Computed values

Within LAK, Rb2VMnF6 (Fm-3m) is found to have a magnetization M of 0.20 μB per atom.
Mg₈Ir₂MnCu (P422) was studied in HSE06 (remark: not the ground state), where its magnetization M equals 0.41 μB per atom.
Within WC, Rb₂VF₄ (I4/mmm) (-1% biaxial strain parallel to (001)) is found to have a magnetization M of 0.00 μB per atom.
VFeCoGa (F4̄3m) was studied in LDA, where its magnetization M equals 0.22 μB per atom.